DFT results

TiMo (space group C2/m), (110) surface, 6.9 Å film
functional: DFT (LDA)
surface energy γ: 2.77 J m⁻²

(1 1 0)-oriented sphalerite ZnTe surface, 6.6 Å thin film
functional: PBE0@PBE
E_vac − E_CBM: 3.02 eV
measured: ZnTe (F-43m): electron affinity 3.5 eV (approximate value)

NiWO4 (space group P2/c), (001) surface, 4.9 Å film
functional: DFT-PBEsol
remark: not the ground state
ionisation energy: 6.38 eV

CoPdNi (space group P3m1), neutral Ni vacancy, 27-atom cell
functional: DFT-PBEsol
density of states within about 0.4 eV of the Fermi energy: 1.208 states/eV per atom
spin polarisation of the electronic states near the Fermi level: -66.51 %
cell spin magnetic moment: 24.67 μB
largest on-site spin moment: 1.936 μB

4H-SiC
functional: DFT (r2SCAN)
enthalpy of formation: -0.36 eV atom⁻¹
measured: formation enthalpy -66.6 kJ/mol (4H)

ZrSn3O8 (space group R-3)
functional: r2SCAN+rVV10
volume: 11.2 Å³ per atom

monoclinic Ag₃In₄Sb (space group Pm, No. 6), lead incorporated on the silver sublattice (next to 1 Ag and 6 In), 8.33% Pb doping
functional: DFT-PBEsol
density of states within about 0.4 eV of the Fermi energy: 0.365 states/eV per atom

A-type Y₂O₃, scandium incorporated on the yttrium sublattice, 1/18 substitution
functional: DFT-PBE
substitutional energy: 0.33 eV

VSnSe4 (space group P2/m), sheet, 2 layers
functional: r2SCAN+rVV10
magnetic moment per atom: 0.18 μB/atom

monoclinic NaV₃O₈ (space group P2₁/m, No. 11), neutral oxygen self-interstitial, cell size N_atoms = 48
functional: HSE03
calculated largest E_g near the Fermi energy: 2.507 eV
calculated highest occupied to lowest unoccupied eigenvalue gap: 2.507 eV

tetragonal PrScAgZn (space group P4mm, No. 99)
functional: SevenNet-0 (machine-learned potential)
remark: without LO-TO splitting
highest Γ-point phonon frequency: 147 cm⁻¹

orthorhombic Al₄P₂AsSb (space group Pmm2, No. 25)
functional: GFN1-xTB (tight binding)
volume: 22.2 Å³ per atom